formula & symmetry & functional & result \\
\hline
LaPtNiSi & R3m & PBEsol+DMFT & computed band gap 0.00 eV \\
MoPt5 & P-62m & OFR2 & near-Fermi-level density of states (DOS, window half-width ≈ 0.2 eV) 1.180 states/eV per atom \\